| compound | case | theory | remark | contribution of the assigned motion to the band [%] |
|---|---|---|---|---|
| bare (111)-oriented Rh | band of the rock of CH3 bonded to C (mixed with the twist of CH2 bonded to C and two Rh; scissor of CH2 bonded to C and two Rh; the highest in wavenumber of 3 such; one mode per cell) at the reacting site before the step Et* + H* → C2H6 (earlier: C2H6 dissociates at a bond to H), 1.0 nm² cell | r2SCAN+rVV10 | - | 37 |
| bare (110)-oriented Mo | band of the skeletal bend at CH bonded to two C and two Mo (mixed with the skeletal bend at C bonded to two C, Mo and N; the higher in wavenumber of 2 such; one mode per cell) at the reacting site after the step aniline → NHPh* + H* (aniline dissociates at a bond to H), 1.1 nm² cell | r2SCAN+rVV10 | the product may have lower forms | 27 |
| amorphous SiO2 with 4.1 OH per nm² | band of the bend of OH bonded to Si (mixed with the antisymmetric Si-O stretch of OH bonded to Si; the 3rd highest in wavenumber of 3 such; one mode per cell) at the reacting site before the step O-H* + (O)2Hf(NEtMe)2* → (O)3Hf(NEtMe)* + HNEtMe (earlier: Hf(NEtMe)4 binds at O-H and loses NEtMe as HNEtMe, then the grafted group loses NEtMe as HNEtMe to another O-H), 1.5 nm² cell | r2SCAN+rVV10 | one small patch, and a learned potential made the glass | 53 |
| bare W(110) | band of the rock of CH2 bonded to C and Ru (mixed with the rock of CH3 bonded to C; C-C stretch of CH3 bonded to C; the higher in wavenumber of 2 such; one mode per cell) at the reacting site after the step Ru(dmbd)(CO)3 → Ru(dmbd)(CO)2* + CO* (dmbd = 2,3-dimethylbutadiene), 1.1 nm² cell | r2SCAN+rVV10 | the product may have lower forms | 36 |
| otherwise H-saturated Si(110) surface | band of the Si-Si stretch of SiH3 bonded to Si (mixed with the motion of the slab's own bonds; one mode per cell) at the reacting site after the step SiH3CH3(g) → SiH3* + CH3* (at two bonded surface atoms (bare Si and bare Si)), 1.3 nm² cell | r2SCAN+rVV10 | the product may have lower forms; less sure, as it couples to atoms that were held | 67 |
| amorphous InGaZnO4 with 6.9 OH per nm² | band of the Ga-O stretch of O bonded to Ga, In and Zn (mixed with the Zn-O stretch of O bonded to two Ga and two Zn; one mode per cell) at the reacting site before the step O-H* + O-ZnEt* → (O)2Zn* + C2H6 (earlier: ZnEt2 binds at O-H and loses Et as C2H6), 1.2 nm² cell | r2SCAN+rVV10 | one small patch, and a learned potential made the glass; less sure, as it couples to atoms that were held | 31 |
| hydroxylated m-HfO2(-111) (2.3 terminal OH and 2.3 μ-OH per nm²) | band of the bend of OH bonded to two Hf (mixed with the Ti-O stretch of O bonded to Hf and Ti; the 4th highest in wavenumber of 5 such; one mode per cell) at the reacting site after the step O-H* + TiCl4 → O-TiCl3* + HCl, 1.3 nm² cell | r2SCAN+rVV10 | the product may have lower forms | 48 |
| bare (111)-oriented Al | band of the torsion of CH3 bonded to N (one mode per cell) at the reacting site after the step SiMe3(NMe2) → SiMe3* + NMe2*, 1.1 nm² cell | r2SCAN+rVV10 | the product may have lower forms | 70 |
| bare GaN(10-10) | band of the skeletal bend at N bonded to two C and two Ga (mixed with the skeletal bend at Ga bonded to four N; rock of CH3 bonded to N; the higher in wavenumber of 2 such; one mode per cell) at the reacting site after the step Hf(NMe2)4 → Hf(NMe2)3* + NMe2*, 1.0 nm² cell | r2SCAN+rVV10 | the product may have lower forms | 43 |
| Ru(0001) with 0.25 ML of O in hcp hollows, (2×2) | band of the bend of CH bonded to two C and Pt (mixed with the C-C stretch of CH bonded to two C and Pt; the 3rd highest in wavenumber of 7 such; 2 modes per cell) at the reacting site after the step Pt(MeCp)Me3 → Pt(MeCp)Me2* + Me*, 1.0 nm² cell | r2SCAN+rVV10 | the product may have lower forms | 63 |
| hydroxyl-covered (0001) face of alpha-Al2O3 with 15.3 bridged OH groups/nm² | band of the Al-O stretch of OH bonded to two Al (4 modes per cell) at the reacting site after the step O-H* + MoOCl4 → O-MoOCl3* + HCl, 1.4 nm² cell | r2SCAN+rVV10 | the product may have lower forms; less sure, as it couples to atoms that were held | 68 |
| a-Si3N4 with NH2 and NH surface densities of 4.3 and 4.3 nm⁻² | band of the torsion of NH2 bonded to Si (mixed with the wag of NH2 bonded to Si; one mode per cell) at the reacting site after the step N-H* + HfCl4 → N-HfCl3* + HCl, 1.2 nm² cell | r2SCAN+rVV10 | one small patch, and a learned potential made the glass; the product may have lower forms; less sure, as it couples to atoms that were held | 59 |